monoclinic Sc2Zr2O7 [C2/m, monoclinic] | r2SCAN meta-GGA | effective mass of electrons: 0.85 mₑ